Computed values

At the r²SCAN+rVV10 level, interstitial F at the coincidence interface of Si-terminated CoSi2(111) with two sheets of graphene (a single solute atom per 1.10 nm², 3:7 in-plane cell ratio, misoriented by 10.9°, graphene strained 0.1%/0.1%) (remark: not checked against measurements; an idealized interface, with no sites tried inside the graphene) shows a free-surface segregation energy from its most stable form, which pushes one Co off its site into an interstice, in bulk CoSi2 (negative if bound) (solute on the graphene fracture surface) of 0.18 eV. At the r²SCAN level, F_i at the CoSi2(111)/3C-SiC(111) CSL interface (both surfaces Si-terminated) (one impurity atom per 1.10 nm², near-coincidence match of 9:13 surface cells, in-plane rotation 13.9°, misfit accommodated by straining SiC 1.5% and 1.5%) (remark: not checked against measurements; an idealized interface, with no sites tried inside the SiC; includes a transfer of charge that parted faces wouldn't have) shows a free-surface segregation energy from its most stable form, which pushes one Co off its site into an interstice, in bulk CoSi2 (negative if bound) (solute on the SiC fracture surface) of -4.96 eV.